According to DFT (PBEsol), rhombohedral ordered Sc₀.₅In₀.₅N (R3̄m, No. 166) (biaxially strained by -2.4% in the (0001) plane) has a volume of 11.4 Å3/atom.
At the GFN1-xTB (tight binding) level, monoclinic Ga₂Al₅As₇ (C2, No. 5) (biaxially strained by +3% in the (100) plane) shows a volume of 22.9 Å3/atom.